* monoclinic Cd₂Sn₂Bi₃Sb [C2, #5]: r²SCAN formation enthalpy 0.01 eV/atom